DFT results

Au2O3 (Fdd2) / DFT-r2SCAN / largest coupling of a longitudinal thickness vibration 1.4 % / largest longitudinal piezoelectric strain coefficient 3.8 pC/N / largest longitudinal piezoelectric stress coefficient 0.42 C/m² / largest transverse coefficient e31,f of a clamped film 0.34 C/m² / largest longitudinal piezoelectric voltage coefficient 43.5 mV m/N / largest harvesting figure e31,f²/ε 2.1 GPa
phase III potassium nitrate / DFT-r2SCAN / largest coupling of a longitudinal thickness vibration 14.1 % / largest longitudinal piezoelectric strain coefficient 25.9 pC/N / largest longitudinal piezoelectric stress coefficient 0.29 C/m² / largest transverse coefficient e31,f of a clamped film 0.23 C/m² / largest longitudinal piezoelectric voltage coefficient 636.5 mV m/N / largest harvesting figure e31,f²/ε 1.4 GPa
AsF3 (Pna21) / DFT-r2SCAN / largest coupling of a longitudinal thickness vibration 21.4 % / largest longitudinal piezoelectric stress coefficient 0.44 C/m² / largest transverse coefficient e31,f of a clamped film 0.04 C/m² / largest harvesting figure e31,f²/ε 0.1 GPa / hydrostatic piezoelectric coefficient 20.9 pC/N / least principal strain coefficient in a field along the polar axis -0.1 pC/N
ZnCl2 (R3) / r2SCAN+rVV10 / largest coupling of a longitudinal thickness vibration 2.2 % / largest longitudinal piezoelectric strain coefficient 7.1 pC/N / largest longitudinal piezoelectric stress coefficient 0.15 C/m² / largest longitudinal piezoelectric voltage coefficient 173.9 mV m/N / hydrostatic piezoelectric coefficient 0.9 pC/N / largest piezoelectric shear coefficient 12.6 pC/N